Computed values

α-cristobalite SiO2(101) surface with 4.9 single silanols/nm², etch step (*O)SiF3 + HCOOH(g) → *OH + SiF3(OCHO)(g) (HCOOH breaking the last Si-O back bond; once the site has reacted with 2 HF), 1.63 nm² cell by r2SCAN+rVV10 (remark: the saddle covers only a later part of the step; the saddle may be that of another motion) → ZPE(TS) − ZPE(adsorbed reactant) -0.02 eV, ZPE correction to the transition-state energy relative to the separated reactants 0.04 eV
bare Ta(110) substrate, ordered monolayer of the phosphonic acid C11H26NO3P (R-PO(OH)2 → RPO3H* + ½ H2, R = 11-aminoundecyl), 3.72 molecules per nm², 2 per cell by BEEF-vdW on rev-vdW-DF2 geometries (remark: this kind of calculation missed its lab check; such changes were mostly too negative; its size may be too small, as electrons may leak into the layer) → work function shift relative to the uncoated surface -3.08 eV
amorphous indium gallium zinc oxide with an atomic ratio of In:Ga:Zn = 2:1:1, Zn atom (bonded to 4 O; 2.52 Å from the defect) at an O vacancy with one H 2.9 Å away (charge -1; as H on metal; the missing O was bonded to 2 In, 1 Ga and 1 Zn; the metals nearest to the vacant site are Ga at 1.6 Å, In at 1.9 Å, Zn at 2.3 Å, In at 2.3 Å and Zn at 3.0 Å) by LAK on r2SCAN geometries (remark: such values missed their lab check; a learned potential made the glass; it may ionize in a larger cell; metals trap two of the electrons, and in HSE06 such forms are almost never as stable as charge +1) → ⁶⁷Zn NMR quadrupolar coupling parameter C_Q 23.4 MHz
bare NiSi(010), in the setting Pnma, whose b is the shortest axis, C atom (bonded to 3 H and C; one of 2 alike) of intact adsorbed iPrOH, coverage 0.89 per nm² by PBEsol ΔSCF on r2SCAN+rVV10 geometries (remark: not checked against measurements; the thin slab distorts; the surface is metastable, as it has a lower form; the hole is probably overscreened in this small cell) → core-level C 1s binding-energy shift (relative to C bonded to 3 H and C in gaseous iPrOH, a mean over 2 such atoms, after adding the adsorbate-free surface's work function) -0.52 eV
dissociation of adsorbed Mo(PF3)6 into adsorbed Mo(PF3)5 and PF3 on the Si-terminated (112) surface of tetragonal MoSi2 carrying 2.4 Cl atoms per nm², 1.65 nm² cell by harmonic transition-state theory on optB88-vdW//rev-vdW-DF2 (remark: the same calculation in rev-vdW-DF2 missed its lab check on clean surfaces' barriers; may be too fast, as any rise to the separated fragments isn't counted) → 200 °C forward rate constant, log10(k/s⁻¹) -1.8, 300 °C forward rate constant, log10(k/s⁻¹) 0.9, 400 °C forward rate constant, log10(k/s⁻¹) 2.8, common logarithm of the reaction probability per surface collision from the gas phase at 300 °C, layer blocking not included -9.6
zinc-blende GaAs [F-43m], Be on Ga's site next to a vacancy of Ga, net spin 0 μB at charge 0 and 1 μB at charge -1, in a metastable form at charge -1 by HISS (remark: the same atoms are lower as another defect; the spin is unsure; may be a broken-symmetry spin state; such barriers missed their lab check, and real ones can be far lower) → Marcus hole-capture barrier, q = -1 0.03 eV
thermal ALD cycle Co2(CO)8 → purge → SiH3CH3 → purge for CoSi2 on the Co/Si-terminated (110) surface of CoSi2, doses: 10 Pa for 2 s then 100 Pa for 10 s, with 5 s purges by a mean-field microkinetic model on rev-vdW-DF2 (worse than guessing on published processes) (remark: this model missed its lab check; growth from the precursor alone may be false; the model has no sink for the precursor's carbon, so any that stays limits growth; saturation is unsure, as dense layers rebuild the surface; no growth of CoSi2, with solid C favoured; that may be false, as this functional puts deposition too far uphill) → net Co deposition per ALD cycle at 100 °C 0.00 atoms/nm², net Si deposition per ALD cycle at 100 °C 0.00 atoms/nm², net Co deposition per ALD cycle at 200 °C 0.13 atoms/nm², net Si deposition per ALD cycle at 200 °C 0.033 atoms/nm², net Co deposition per ALD cycle at 400 °C 0.00 atoms/nm², net Si deposition per ALD cycle at 400 °C 0.00 atoms/nm²
Zn2SnO4 (P4122) doped to 3.1×10²¹ cm⁻³ with W on the Sn sublattice (25% of sites), periodic array of neutral dopants, at the undoped r2SCAN lattice, no spin-orbit coupling by r2SCAN meta-GGA (remark: not checked against measurements; dopant states pin the Fermi level, so the carrier count is an estimate) → conduction band velocity renormalization v/v_undoped at the nominal Fermi level for one electron per dopant (corrected for Brillouin-zone folding) 0.95, retained spectral weight (unfolded conduction band, at the level for 1 electron/dopant) 84 %, projection of the conduction band onto W atoms at the Fermi energy for one electron per dopant atom 6.4 %, pre-doping CB weight on the replaced atom at E_F for 1 e⁻ per dopant 5.5 %
amorphous In-Ga oxide (In:Ga = 2:1), O atom (bonded to 2 In and 2 Ga at 1.85 to 2.29 Å), defect-free, quenched sample 4 by r2SCAN with semicore states (remark: such values missed their lab check; a learned potential made the glass) → C_Q (e²qQ/h) of ¹⁷O -2.45 MHz
zinc-blende cadmium telluride, N_{Te} center by DD-RSH-CAM (remark: this method missed its lab check) → highest thermodynamically stable charge state 0.00 e, q_min (lowest stable charge state) -1 e
amorphous In-Ga-Zn oxide (In:Ga:Zn = 3:2:1), O atom (bonded to 2 In and 2 Zn; 3.87 Å from the defect) at an O vacancy (charge +2; the missing O was bonded to 1 In, 1 Ga and 1 Zn; nearest metals In at 2.2 Å, Ga at 2.5 Å, Zn at 2.7 Å, Zn at 2.7 Å and In at 3.5 Å) by r2SCAN meta-GGA (remark: such values missed their lab check; a learned potential made the glass) → C_Q (e²qQ/h) of ¹⁷O -3.10 MHz, η (EFG) 0.34
isolated Sb adatom on H-covered Ru(0001) (1 ML H, fcc sites) by r2SCAN+rVV10 (remark: not checked against measurements) → E_ads (vs. isolated atom, negative = bound) -3.372 eV
β-Ga2O3 [C2/m], Ca on Ga's site next to N on O's site, charge +3, spin 1/2, on the O site with 3 Ga at a mean 1.91 Å and the Ga site with 6 O at a mean 2.00 Å, about C1 symmetry, nucleus: Ga with 4 O at 1.77 to 2.02 Å, 2.6 Å from the atom with the most spin by r2SCAN on HSE06 geometries (remark: the isotropic part lacks core polarization; in a test radical the isotropic part was over 25% off the all-electron value) → Fermi contact term for ⁶⁹Ga 73.6 MHz, ⁶⁹Ga anisotropic hyperfine parameter b (A∥ = a + 2b) 6.23 MHz
clean GaN(10-10), ordered monolayer of the thiol C6H5F9S (R-SH → RS* + H*, R = 1H,1H,2H,2H-perfluorohexyl, H* on a surface anion), 3.04 molecules per nm², 1 per cell by rev-vdW-DF2 (remark: this kind of calculation missed its lab check; such tilts were far too large) → chain tilt with respect to the substrate normal 45 degrees
reaction [Pt(OH)4(H2O)2] + NO3⁻ + H⁺ ⇌ [Pt(NO3)(OH)3(H2O)2] + H2O in aqueous solution, ligand, in any protonation state: nitrate by LC-ωPBE-D3(BJ)/SMD//B3LYP-D4 with no outer waters and a literature proton hydration energy (remark: not checked against measurements, and ωB97M-V/SMD's mean absolute error on binding constants is 9.3 log units) → log K value for the reaction at 25 °C 4.8
wurtzite aluminum nitride, (C_{N} + Sc_{Al}) complex, charge 0, spin 1/2, about C3v symmetry, nucleus: Al with 3 N at 1.88 to 1.90 Å and 1 C at 1.95 Å, 1.95 Å from the atom with the most spin, mean of 3 alike by PBEsol on HSE06 geometries (remark: the isotropic part lacks core polarization) → isotropic component of the aluminum-27 hyperfine interaction -21.7 MHz, b(²⁷Al) = (A_∥ − A_iso)/2 1.52 MHz